Computed values

| crystal | space group | case | functional | remark | result |
|---|---|---|---|---|---|
| β-Si3N4(0001) with surface densities of 6.0 nm⁻² for NH2 and 6.0 nm⁻² for NH | - | band of the wag of NH2 bonded to Si (mixed with the Si-N stretch of NH2 bonded to Hf and Si; one mode per cell) at the reacting site after the step N-H* + N-Hf(NH2)3* → (N)2Hf(NH2)2* + NH3 (earlier: HfCl4 binds at N-H and loses Cl as HCl, then NH3 replaces the grafted group's Cl with NH2, releasing HCl (three times)), simulation cell of 1.5 nm² | r2SCAN+rVV10 | the product may have lower forms | share of the named motion in the band 42 % |
| amorphous 1:2:1 indium-gallium-zinc oxide | - | Ga atom (bonded to 4 O; 2.81 Å from the defect) at an O vacancy with one H 3.9 Å away (charge -1; as H on metal; the missing O was bonded to 1 In and 2 Ga; the metals nearest to the vacant site are In at 1.4 Å, Ga at 1.7 Å, Zn at 2.2 Å, Ga at 2.8 Å and Zn at 3.6 Å) | HSE06 on r2SCAN geometries | such values missed their lab check; a learned potential made the glass; metals trap two of the electrons, and in HSE06 such forms are almost never as stable as charge +1 | quadrupole coupling C_Q of ⁷¹Ga 27.1 MHz |
| am-In2O3 | - | O atom (of a hydroxyl; neighbours In at 2.19 Å (which has 6 O), In at 2.32 Å (6 O), In at 2.43 Å (7 O); H at 0.976 Å; 0.98 Å from the defect) at interstitial H (charge +1; as a hydroxyl; nearest metals In at 2.4 Å, In at 2.7 Å, In at 2.7 Å, In at 2.8 Å and In at 2.8 Å) | LAK on r2SCAN geometries | such values missed their lab check; a learned potential made the glass | quadrupole coupling C_Q of ¹⁷O -5.69 MHz; field-gradient asymmetry η 0.55 |
| zinc blende indium monophosphide | F-43m, no. 216 | O_P–P_In pair, charge +3, C3v symmetry, local vibrational mode: the 3rd highest of 5 found about its light atoms | HSE06 at r2SCAN's lattice | may lie within the host's longitudinal optical band | harmonic wavenumber (64-site cell, one k-point) 369 cm-1 |
| clean Ir(111) | - | band of the symmetric C-H stretch of CH3 bonded to Si (3 modes per cell) at the reacting site after the step SiHMe3 → SiMe3* + H*, simulation cell of 1.0 nm² | rev-vdW-DF2 | such values missed their lab check in r2SCAN+rVV10; the product may have lower forms | harmonic wavenumber (intensity-weighted mean) 2899 cm-1 |
| CrO2Cl2 + CH3 → CrO2Cl + CH3Cl (abstraction, gas phase) | - | - | transition-state theory with Eckart tunneling on PBE0-D3(BJ)//ωB97X-D3(BJ) | not checked against measurements | log10 of the rate constant in cm³ molecule⁻¹ s⁻¹ (100 °C, high-pressure limit) -11.0; log10 of the rate constant in cm³ molecule⁻¹ s⁻¹ (200 °C, high-pressure limit) -11.2; log10 of the rate constant in cm³ molecule⁻¹ s⁻¹ (300 °C, high-pressure limit) -11.3; log10 of the rate constant in cm³ molecule⁻¹ s⁻¹ (400 °C, high-pressure limit) -11.4 |
| bare anatase TiO2(101) | - | ligand transfer O* + CCl4 → O-CCl3* + Cl*, which hands Cl to a top Ti atom (originally bonded to 5 O), 1.55 nm² cell | rev-vdW-DF2//r2SCAN+rVV10 | not checked against measurements | adsorption energy before reaction (negative if bound) -0.46 eV; reaction energy (from the separated reactants to the product) -1.38 eV |
| reaction HI* → H* + I* on Al-terminated θ-CuAl2(001) precovered with 6.8 I per nm² | - | A = 1.46 nm² | RPBE//rev-vdW-DF2 | the surface itself rearranges; the barrier may be too low, as DFT didn't follow the whole path | activation barrier from the adsorbed reactant 1.15 eV; reverse activation barrier from the separately adsorbed products 0.74 eV; energy of the transition state relative to the gas-phase reactant 1.24 eV |
| reaction Rh(EtCp)(cod)* → Rh(cyclo[C(CHCH3)CHCHCHCH])(cod)* + H* on Rh(111) precovered with 10.2 H per nm² | - | 1.57 nm² cell, cod: 1,5-cyclooctadiene | rev-vdW-DF2 | this method missed its lab check on clean surfaces' barriers; any barrier to entering the layer is left out | energy of the transition state relative to the gas-phase reactant -1.00 eV |
| hydroxyl-terminated monoclinic HfO2(-111) with 2.3 terminal and 2.3 bridged OH per nm² | - | band of the C-C stretch of CH3 bonded to C (mixed with the C-C stretch of CH2 bonded to C and Si; one mode per cell) at the reacting site after the step O-H* + Si(nPr)Cl3 → O-Si(nPr)Cl2* + HCl, simulation cell of 1.3 nm² | DFT-PBEsol | not checked against measurements; the product may have lower forms | infrared intensity (per cell, field normal to the surface) 1.8 km/mol |
| reaction MoCp2Cl2* + Al(CH3)2* → MoCp2Cl* + Al(CH3)2Cl* on Mo(110) | - | - | harmonic transition-state theory on r2SCAN+rVV10//rev-vdW-DF2 | the same calculation in rev-vdW-DF2 missed its lab check on barriers; an adsorbate's ring lies on the surface, and has nearly left its metal; only an estimate, as no saddle converged | log10 of the backward rate constant in s⁻¹ (300 °C, per site at unit coverages) -23.7 |
| SiH2CH3 adsorbed on Si-terminated MnP-type RhSi(011) (axes b < a < c) precovered with 4.4 PF3 per nm² | - | A = 1.58 nm² | RPBE//rev-vdW-DF2 | the same calculation in rev-vdW-DF2 missed its lab check on clean surfaces | formation energy (against CH4(g), SiH4(g) and H2(g)) 0.98 eV; change in adsorption energy from the clean surface (positive if weaker) 1.23 eV |